* the reaction Hf(CH3)2Cp2(g) + 2 SiH2Cl2(g) → HfSi(s) + 2 CpH(g) + SiHCl3(g) + 1/2 C2H4(g) + CH4(g) + HCl(g): optB88-vdW//rev-vdW-DF2 (remark: this method missed its lab check, putting depositions too far uphill) E_elec(products) − E_elec(reactants) 1.49 eV, free energy change of the reaction at 200 °C, 1 bar of each gas -0.04 eV, free energy change of the reaction at 300 °C, 1 bar of each gas -0.37 eV, free energy change of the reaction at 400 °C, 1 bar of each gas -0.68 eV
* GaN (gallium(III) nitride) in P6₃mc, #186, Na on Ga's site at the perfect basal screw dislocation, Burgers vector 1/3⟨11-20⟩, line along ⟨11-20⟩, core structure: shuffle set, in the middle of a six-membered ring, one defect per 12.7 Å of line: r2SCAN Na nearest-neighbour distance at the dislocation core (q = -2) 2.25 Å, Löwdin Q(Na), core site, charge state -2 0.82 e, distance r from the core center, most stable site, charge state -2 1.3 Å, ΔV/V (Voronoi) of its most favorable site in the clean core (q = -2) 2.1 %